Formula, System, Theory, Remark, Result
"loss of one H atom from adsorbed NH2NH to the Ir(111) surface, leaving NH2N* and H*", -, RPBE//rev-vdW-DF2, -, activation barrier from the adsorbed reactant 1.24 eV
breakdown of CH3C(C)C(C)CH already adsorbed on ruthenium (10-11) into CH3CC* and CHCC*, -, r2SCAN+rVV10//rev-vdW-DF2, the same calculation in rev-vdW-DF2 missed its lab check, activation barrier from the adsorbed reactant 0.83 eV
surface reaction cyclo[C(CHCH2)CHCHCHCHCH](ads) → cyclo[C(CHCH)CHCHCHCHCH](ads) + H(ads) on Mo(110), -, r2SCAN+rVV10//rev-vdW-DF2, the same calculation in rev-vdW-DF2 missed its lab check, activation barrier from the adsorbed reactant 0.67 eV; energy of the transition state relative to the gas-phase reactant -3.81 eV
"loss of one F atom from adsorbed CF2 to the Rh(111) surface, leaving CF* and F*", -, optB88-vdW//rev-vdW-DF2, the same calculation in rev-vdW-DF2 missed its lab check, activation barrier from the adsorbed reactant 0.36 eV
the reaction CH3CH2CH2* → CH3CH2CH* + H* on Si-terminated C49-TiSi2(021) (axes a < c < b), -, RPBE//rev-vdW-DF2, -, activation barrier from the adsorbed reactant 1.06 eV
decomposition of adsorbed SiClI to adsorbed SiI and adsorbed Cl on the silicon-terminated (10-11) face of hexagonal MoSi2, -, RPBE//rev-vdW-DF2, the surface itself rearranges, activation barrier from the adsorbed reactant 0.24 eV
the reaction chain-C6* → 2 CCC* on Al/Rh-terminated RhAl(110), chain-C6: a chain of bare carbon atoms, optB88-vdW//rev-vdW-DF2, the same calculation in rev-vdW-DF2 missed its lab check; a much lower path may exist, activation barrier from the adsorbed reactant 2.27 eV